{"compound": "CsCrP2S7", "space_group": "C2", "method": "r2SCAN", "largest atomic moment [μB]": 2.73, "magnetisation [T]": 0.00, "lead of parallel spins over the best other order [meV per magnetic atom]": -6}